{"compound": "CaMg8Y3", "space_group": "P3m1", "system": "neutral Y vacancy (next to 3 Ca, 12 Mg and 1 Y), 36-atom cell", "method": "DFT-r2SCAN", "density of states within about 0.4 eV of the Fermi level [states/eV per atom]": 0.849}
{"compound": "FeIr2Ga4", "space_group": "C2/m", "method": "DFT-PBEsol", "density of states within about 0.4 eV of the Fermi level [states/eV per atom]": 0.622, "spin polarisation near the Fermi level [%]": -51.90, "largest spin moment on one atom [μB]": 2.055}
{"compound": "Nb2S", "space_group": "C2/m, #12", "method": "r²SCAN+SOC", "density of states within about 0.4 eV of the Fermi level [states/eV per atom]": 0.541}
{"compound": "rock salt scandium phosphide", "system": "Va_P^× defect, 32-atom simulation cell", "method": "DFT-PBEsol", "density of states within about 0.4 eV of the Fermi level [states/eV per atom]": 0.251}